Simulation summary

| Compound | Space group | Case | Functional | Softest optical mode frequency at q = 0 (negative if unstable) [cm⁻¹] |
|---|---|---|---|---|
| epsilon-FeSi | P213 | - | GGA-PBEsol | 212.6 |
| CrB-type NiB | - | +1.5% uniaxial strain along [001] | PET-MAD-S 1.6 (machine-learned potential) | 183.9 |